Formula  Case  Theory  Remark  Solution energy relative to a free rhodium atom [eV]
Rh_i in amorphous ZrO2  total charge -1, EF halfway between the band edges, sample mean over cells with the metal at each cell's lowest-energy site  DD-PBE0 on r2SCAN geometries  not checked against measurements; a learned potential made the glass  -1.31